DFT results

compound  space group  functional  energy of formation [eV per atom]
LaGaGe  I4₁md, #109  AM05  -0.79